crystal; symmetry; system; method; ionization potential [eV]
AgInS2; Pna21; (100) surface, 14.0 Å film; r²SCAN; 5.9
Li6UO6; R-3m; (10-11) surface, 10.3 Å film; r²SCAN; 5.0
rhombohedral Bi1 Cl6 Li2 Rb1(112̄0); R3̄; 9.9 Å thin film; r²SCAN; 7.3
monoclinic Hf3 S2 Se6 Ti1; C2; two-dimensional crystal, 2L; r2SCAN+D3(BJ); 5.9